{"formula": "GaSb", "sg": "F-43m, No. 216", "case": "uniaxial tension along [100] superimposed on a constant hydrostatic pressure of 4 GPa, other stress components relaxed, stress and strain relative to the hydrostatic state", "xc": "RPBE", "remark": "not checked against measurements", "ideal tensile strength (first maximum of the true stress) [GPa]": 12.0, "engineering strain at the peak of the tensile stress–strain curve [%]": 25}
{"formula": "InP", "sg": "F-43m, No. 216", "case": "ordered alloy with Bi on 1 of 8 P sites, neutral In8P7Bi supercell, space group F-43m, uniaxial tension along [111], all other stress components relaxed", "xc": "r²SCAN", "remark": "not checked against measurements; earlier instabilities weren't tested", "ideal tensile strength (first maximum of the true stress) [GPa]": 10.6, "engineering strain at the peak of the tensile stress–strain curve [%]": 15, "solute-induced relative change in the host's ideal strength in tension [%]": -15.9}
{"formula": "Mo", "sg": "Im-3m, No. 229", "case": "ordered alloy with Ag on 1 of 16 Mo sites, neutral Mo15Ag supercell, space group Pm-3m, uniaxial tension along [100], transverse stresses relaxed", "xc": "GGA-PBEsol", "remark": "not checked against measurements; earlier instabilities weren't tested", "ideal tensile strength (first maximum of the true stress) [GPa]": 21.9, "engineering strain at the peak of the tensile stress–strain curve [%]": 11.2, "solute-induced relative change in the host's ideal strength in tension [%]": -27.4}
{"formula": "TaAl3", "sg": "I4/mmm, No. 139", "case": "D0₂₂ type, tensile loading along [100] superimposed on 8 GPa hydrostatic pressure held fixed, remaining stresses relaxed, stress and strain referred to the pressurized reference state", "xc": "GGA-PBEsol", "remark": "not checked against measurements; in r2SCAN an instability sets in before the peak", "ideal tensile strength (first maximum of the true stress) [GPa]": 23.7, "engineering strain at the peak of the tensile stress–strain curve [%]": 13.8}
{"formula": "CdS", "sg": "P63mc, No. 186", "case": "wurtzite phase, under uniaxial tensile stress in the [2-1-10] direction", "xc": "RPBE", "remark": "the same calculation in r2SCAN missed its lab check", "ideal tensile strength (first maximum of the true stress) [GPa]": 6.51}
{"formula": "NbAl3", "sg": "I4/mmm", "case": "D022 structure, under a constant hydrostatic pressure of 4 GPa, in tension along [100], other stresses relaxed, stress and strain counted from the hydrostatic state", "xc": "r²SCAN", "remark": "not checked against measurements; in r2SCAN an instability sets in before the peak", "ideal tensile strength (first maximum of the true stress) [GPa]": 26.6, "engineering strain at the peak of the tensile stress–strain curve [%]": 15}
{"formula": "Σ9 (221)[1-10] symmetric tilt grain boundary in face-centred cubic Al with Cd replacing Al at the boundary", "case": "1 Cd per 0.48 nm² of GB, tension ⊥ GB, 0 K, fixed lateral cell, 80-site bicrystal, min. lateral size 5.6 Å, GB–GB distance 14 Å", "xc": "RPBE", "remark": "not checked against measurements; a rearranged structure's, as its atoms slid first; usually a few % past an instability", "ideal tensile strength (maximum normal stress) [GPa]": 6.2}
{"formula": "Ru", "sg": "P63/mmc", "case": "ordered alloy with Pt on 1 of 16 Ru sites, neutral Ru15Pt cell of symmetry P-6m2, in tension along [0001], other stresses relaxed", "xc": "RPBE", "remark": "not checked against measurements; earlier instabilities weren't tested; the pure host has one before its peak", "ideal tensile strength (first maximum of the true stress) [GPa]": 34.4, "engineering strain at the peak of the tensile stress–strain curve [%]": 11.1, "solute-induced relative change in the host's ideal strength in tension [%]": -13.7}
{"formula": "Pt", "sg": "Fm-3m, No. 225", "case": "[111] tensile deformation with full transverse and shear relaxation", "xc": "RPBE", "remark": "the same calculation in r2SCAN missed its lab check; sensitive to the electronic smearing; in r2SCAN an instability sets in before the peak", "ideal tensile strength (first maximum of the true stress) [GPa]": 19.9}
{"formula": "W", "sg": "Im-3m, No. 229", "case": "ordered alloy with Ag on 1 of 16 W sites, neutral W15Ag supercell, space group Pm-3m, uniaxial tension along [100], transverse stresses relaxed", "xc": "GGA-PBEsol", "remark": "not checked against measurements; earlier instabilities weren't tested", "ideal tensile strength (first maximum of the true stress) [GPa]": 21.6, "engineering strain at the peak of the tensile stress–strain curve [%]": 12.5, "solute-induced relative change in the host's ideal strength in tension [%]": -27.6}
{"formula": "SrF2", "sg": "Fm-3m, No. 225", "case": "cubic fluorite phase, [100] tensile loading, zero lateral and shear stresses", "xc": "HSE06 on r2SCAN geometries", "remark": "the same calculation in r2SCAN missed its lab check; in r2SCAN an instability sets in before the peak", "ideal tensile strength estimated at the r2SCAN peak strain [GPa]": 34.1}
{"formula": "InAs", "sg": "F-43m, No. 216", "case": "relaxed [111] tensile loading at a fixed hydrostatic pressure of −2 GPa, stress and strain measured from equilibrium at that pressure", "xc": "GGA-PBEsol", "remark": "not checked against measurements", "ideal tensile strength (first maximum of the true stress) [GPa]": 7.89, "engineering strain at the peak of the tensile stress–strain curve [%]": 15}
{"formula": "Zr substituting for Ni at the Σ5 (210)[001] symmetric tilt grain boundary in CsCl-type NiAl", "case": "1 Zr per 0.37 nm² of GB, tension ⊥ GB, 0 K, fixed lateral cell, 88-site bicrystal, min. lateral size 5.7 Å, GB–GB distance 14 Å", "xc": "GGA-PBEsol", "remark": "not checked against measurements; a rearranged structure's, as it gave way in part first, so it may depend much on the loading steps; usually a few % past an instability", "ideal tensile strength (maximum normal stress) [GPa]": 14.9}
{"formula": "Cu", "sg": "Fm-3m, No. 225", "case": "ordered alloy with Au on 1 of 16 Cu sites, neutral Cu15Au cell with Im-3m symmetry, [110] tension, lateral contraction and shears free to relax", "xc": "RPBE", "remark": "not checked against measurements; earlier instabilities weren't tested", "ideal tensile strength (first maximum of the true stress) [GPa]": 4.00, "engineering strain at the peak of the tensile stress–strain curve [%]": 7.5, "solute-induced relative change in the host's ideal strength in tension [%]": -9.8}
{"formula": "HfSi2", "sg": "Cmcm", "case": "C49 structure, axes c < a < b, in tension along [100], other stresses relaxed", "xc": "r²SCAN", "remark": "this method missed its lab check; in r2SCAN an instability sets in before the peak", "ideal tensile strength (first maximum of the true stress) [GPa]": 24.5, "theoretical strength as a fraction of the modulus of elasticity E": 0.116}
{"formula": "GaN", "sg": "P63mc", "case": "ordered alloy with Si on 1 of 8 Ga sites, wurtzite structure, neutral Ga7SiN8 cell of symmetry P3m1, in tension along [0001], other stresses relaxed", "xc": "r²SCAN", "remark": "not checked against measurements; earlier instabilities weren't tested", "ideal tensile strength (first maximum of the true stress) [GPa]": 23.9, "engineering strain at the peak of the tensile stress–strain curve [%]": 12.5, "solute-induced relative change in the host's ideal strength in tension [%]": -31.0}
{"formula": "BN", "sg": "P63mc, No. 186", "case": "wurtzite phase, under uniaxial tensile stress in the [2-1-10] direction", "xc": "GGA-PBEsol", "remark": "the same calculation in r2SCAN missed its lab check; in r2SCAN an instability sets in before the peak", "ideal tensile strength (first maximum of the true stress) [GPa]": 96.0}
{"formula": "PdSi", "sg": "Pnma, No. 62", "case": "MnP-type, b < a < c, uniaxial tension along [010], all other stress components relaxed", "xc": "RPBE", "remark": "the same calculation in r2SCAN missed its lab check; in r2SCAN an instability sets in before the peak", "ideal tensile strength (first maximum of the true stress) [GPa]": 12.2}
{"formula": "InN", "sg": "P63mc", "case": "wurtzite structure, in tension along [10-10], other stresses relaxed", "xc": "RPBE", "remark": "the same calculation in r2SCAN missed its lab check", "ideal tensile strength (first maximum of the true stress) [GPa]": 21.3}
{"formula": "ZrO2", "sg": "Pca21, No. 29", "case": "polar o-phase (b < c < a setting), uniaxial tensile stress along [001], lateral stresses relaxed", "xc": "HSE06 on r2SCAN geometries", "remark": "the same calculation in r2SCAN missed its lab check; the functionals may not fail in the same way", "ideal tensile strength estimated at the r2SCAN peak strain [GPa]": 22.8}
{"formula": "Σ = 5 [001] symmetric tilt boundary on (310) in face-centered cubic Ir", "case": "T = 0 K, tension ⊥ GB, fixed transverse cell, 44-site bicrystal, min. width 3.9 Å, GB–GB distance 14 Å, E_cut = 450 eV", "xc": "GGA-PBEsol", "remark": "not checked against measurements; usually a few % past an instability", "ideal tensile strength (maximum normal stress) [GPa]": 38.1}